Computed values

Q: What does MACE-MPA-0 (machine-learned potential) give for orthorhombic SnO (Cmc21) (remark: doubtful: it includes the strain energy of another functional's geometry)?
A: The formation energy is -1.29 eV atom⁻¹.
Experimentally, SnO (P4/nmm) has a formation enthalpy of -68.4 kcal/mol (single crystal, 298 K).

Q: What does SCAN give for orthorhombic SrPbZrTiO6 (Pmm2)?
A: The hole eff. mass (directional harmonic avg.) is 0.581 m_e.

Task: estimate the DFT-PBEsol result for langasite-type Ba3Ga3Si2NbO14.
Answer: atomic volume 14.1 A^3/atom

Task: estimate the DFT-PBE result for cubic Mg3CTe (Pm-3m) (biaxially strained by +0.8% in the (001) plane).
Answer: atomic volume 18.4 A^3/atom